Simulation summary

| Compound | Case | Functional | Shortest Ta-Ru distance [Å] | Bader charge of the Ta solute [e] | Expansion normal to the boundary, relative to the clean one [Å] |
|---|---|---|---|---|---|
| Ta at the (10-12)[1-210] symmetric tilt grain boundary in hcp Ru | substituting for Ru, 2.92 solute atoms per nm² | r2SCAN meta-GGA | 2.59 | 1.41 | 0.06 |